## manganese monoselenide [P-3m1], (0001) plane strained biaxially by +2%
HSE06+BSE results
589 nm reflectivity: 21.59 %
589 nm refractive index: 2.736
lab value: unstrained MnSe (Fm-3m): refractive index 2.83 (long-wavelength limit, n infinity)

## CF5NS2 [P-1], +2% biaxial strain in the (100) plane
HSE06+D3 results
theoretical E_gap: 4.77 eV

## Tl2SrZn2S4 [C2/m]
RS-DDH results
theoretical lowest direct bandgap: 2.804 eV

## LiVRhTl [F-43m]
DFT-r2SCAN results
lowest zone-center optical phonon frequency (negative if imaginary): 163.8 cm-1